Computed values

RPBE run on monoclinic SiGeN2O (space group No. 4) (remark: doubtful: it includes the strain energy of another functional's geometry) finished: energy of mixing from Si2N2O and Ge2N2O in the Cmc21 structure = 4.928 meV/atom
DFT-PBE run on triclinic SiGe3N4O2 (space group No. 1) finished: energy of mixing from Si2N2O and Ge2N2O in the Cmc21 structure = 2.475 meV/atom
DFT-PBEsol run on Si3GeN4O2 (space group P1) finished: energy of mixing from Si2N2O and Ge2N2O in the Cmc21 structure = 1.748 meV/atom